Crystal  Symmetry  Theory  Remark  Enthalpy of formation [eV atom⁻¹]
Al1 Bi2 Ga1 N5 Sc1  Cm  LDA  -  -0.50
Al1 Co4 Cu3  Cm  MACE-MPA-0 (machine-learned potential)  -  -0.02
Ge2 La1 Mn2 N1  Cmmm  r2SCAN  doubtful: it includes the strain energy of another functional's geometry  -0.64
BaCo6As2  P4/mmm  BEEF-vdW  doubtful  -0.22
C6 Ge1 Si6 Sn1  R3m  optB88-vdW  -  0.17
Ba3 S6 Ta1  C2/m  PBEsol  -  -1.51
ZrPd3Ge2Si2  Pm  LDA  doubtful: it includes the strain energy of another functional's geometry  -0.48
Ba2InO4  I4/mmm  r2SCAN  -  -2.26
Al1 K1 S1 Se1  P1  r2SCAN  -  -1.41
Ag8 Bi3 Cu1  P3m1  SevenNet-0 (machine-learned potential)  -  0.17
Cd2 S3 Se2 Zn3  R3m  SevenNet-l3i5 (machine-learned potential)  -  -0.70
Hf1 Po1  P6$_3$/mmc  PET-MAD-S 1.6 (machine-learned potential)  -  0.01
Co1 Ni2 Si4 W2  P3m1  HSE06  -  0.06
Ag12 W1  Im$\bar{3}$  LDA  doubtful: it includes the strain energy of another functional's geometry  0.34
Ba1 F1 Rb1 Te1  P4/nmm  PET-MAD-S 1.6+D3(BJ) (machine-learned potential)  -  -2.48
In5 Pt2 Zr1  I4/mmm  PBEsol  -  -0.35
In3Se2S  P3m1  HSE06+D3(BJ)  -  -0.63
YPd2Al  P63/mmc  r²SCAN+SOC  -  -0.97
P2 Sc1 Zr1  Imma  r2SCAN  -  -1.63
Ni2CoSn  F-43m  HSE06  doubtful: it includes the strain energy of another functional's geometry  -0.15
Fe1 Na1 S2  I$\bar{4}$2d  HSE06  -  -0.90
Pd2CuSn  Pmmn  PBEsol  -  -0.43
Bi1 Br6 Cd1 K1  P312  r2SCAN  -  -1.30
Ga1 In2 Sb3  C2/m  PBEsol+D3(BJ)  doubtful: it includes the strain energy of another functional's geometry  0.00
In2Se  P-3m1  HSE06  doubtful: it includes the strain energy of another functional's geometry  -0.32
Ga4In3N7  R3m  PET-OMat-S (machine-learned potential)  -  0.14
Ga1 Li1 S2  Amm2  r2SCAN  -  -1.07
Ag1 F5 Mg2  Cmcm  r²SCAN+D3(BJ)  -  -3.13
AgTlMnTe2  F222  HSE06  -  -0.48
MgSbSe2I  C2/m  PBEsol  -  -0.77
Al1 Hf2 Mg1 Ni4  P312  r2SCAN  -  -0.48
Ag1 Bi1 In6  P4/mmm  PBEsol  -  0.03